{"formula": "wurtzite GaN", "sg": "P63mc", "case": "Ir on Ga's site, charge -1, spin 3/2, about C3v symmetry, nucleus: Ga with 4 N at 1.93 to 1.95 Å, 6.38 Å from the atom with the most spin, mean of 6 alike", "xc": "PBEsol on HSE06 geometries", "remark": "the sign means little, as η is near 1", "⁶⁹Ga quadrupole coupling constant [MHz]": -3.76}